{"compound": "IrAgNi2Al4", "space_group": "I4mm", "method": "PET-OMat-S (machine-learned potential)", "remark": "without LO-TO splitting", "maximum zone-center phonon frequency (no LO-TO splitting) [cm⁻¹]": 326}